DFT results

rev-vdW-DF2 predicts that the band of the rock of CH3 bonded to Si (mixed with the wag of SiH2 bonded to C and Si; Si-C stretch of CH3 bonded to Si; the lower in wavenumber of 2 such; one mode per cell) at the reacting site after the step SiH3CH3(g) → SiH2CH3* + H* (at two bonded surface atoms (bare Si and bare Si)) on Si(110) covered with hydrogen except at the reacting site (1.3 nm² cell) (remark: not checked against measurements; the product may have lower forms) has a per-cell infrared absorption intensity for light polarized normal to the surface of 4.1 km/mol.